crystal; symmetry; case; expt.; method; workfunction [eV]
Sc2Rh3Pb; P4/mmm; (001) surface; -; r2SCAN+rVV10; 4.10
IrPS; P21/c; (010) surface; -; r2SCAN; 4.96
ZrGa2; Cmcm; (010) surface; -; r2SCAN; 3.96
tetragonal cesium palladium antimonide CsPd₂Sb₂; I4/mmm; (001) face; -; r2SCAN+rVV10; 1.41
cubic Ca₂NiCu intermetallic; Fm3̄m; (110) face, NSP calculation; -; r2SCAN; 2.61
Hf2S; P63/mmc; (10-13) surface; -; r2SCAN; 3.71
trigonal LiBaPt₂Al₂ intermetallic; P3̄m1; (0001) face; -; r2SCAN+rVV10; 1.79
cubic Pt₂ZrAl intermetallic; Fm3̄m; (110) face; -; r2SCAN; 3.96
orthorhombic hafnium silicide HfSi₂; Fddd; (100) face; HfSi2 (Cmcm): work function 4.51 eV (298 K); r2SCAN; 4.00
monoclinic potassium thorium carbide K₂ThC₆; C2/c; (101̄) face; -; r2SCAN+rVV10; 1.94
Th3Ge2; P4/mbm; (201) surface; -; r2SCAN; 3.31
rutile-type TaO₂; -; (110) face; -; r2SCAN; 3.68
trigonal Hf₂ScAs₃Se₆; P3̄1m; (0001) face; -; r2SCAN; 6.28
cubic CeIr₃ intermetallic; Pm3̄m; (111) face; -; PBE; 3.82
L10 ZnPt; -; (102) face; -; PBE; 4.62
orthorhombic thorium iridium boride ThIr₂B₂; Fddd; (111) face; -; PBE; 3.14